{"compound": "AsGa", "system": "O_As–As_Ga center, charge 0, spin 1/2, about C3v symmetry, nucleus: As with 4 Ga at 2.45 to 2.48 Å, 8.31 Å from the atom with the most spin, mean of 6 alike", "method": "PBEsol on HSE06 geometries", "remark": "this charge is never the stable one; the cell is far too small for this state; the sign means little, as η is near 1", "quadrupole coupling eQVzz/h of ⁷⁵As [MHz]": 9.75}